{"formula": "RuSn2", "sg": "I4/mcm", "case": "Mg substituting for Sn, 1 in 16", "xc": "r2SCAN", "lattice constant a [Å]": 6.372, "lattice constant c [Å]": 5.776, "mean distance from the doped site to its 15 nearest neighbours [Å]": 3.219, "change in volume per atom [%]": -0.193}
{"formula": "breyite (CaSiO3)", "sg": "P-1", "xc": "PBEsol", "lattice constant a [Å]": 6.641, "lattice constant b [Å]": 6.685, "lattice constant c [Å]": 9.259}
{"formula": "Sr-Ru-Sn compound SrRuSn3", "sg": "I4mm", "case": "Ga at the Sn position (6-fold site), substitution level 1/15", "xc": "r2SCAN", "lattice constant a [Å]": 4.810, "lattice constant c [Å]": 11.13, "mean distance from the doped site to its 2 nearest neighbours [Å]": 2.381, "change in volume per atom [%]": -0.524}
{"formula": "Zr3V3C (zirconium vanadium carbide)", "sg": "Fd-3m", "case": "Ti at the vanadium position (site 1 of 2), substitution level 1/12", "xc": "r2SCAN", "lattice constant a [Å]": 12.26, "mean distance from the doped site to its 6 nearest neighbours [Å]": 2.706, "change in volume per atom [%]": 0.986}